PdSi (palladium monosilicide) [Pnma, no. 62], MnP structure with b < a < c, sheared on the (001) plane in the [010] direction, remaining stresses relaxed to zero by r2SCAN meta-GGA (remark: not checked against measurements; approximate; only a few wavevectors were tested) => ideal strength (true stress, limited by phonon instability) 7.57 GPa, engineering shear strain at the onset of instability 17.4 %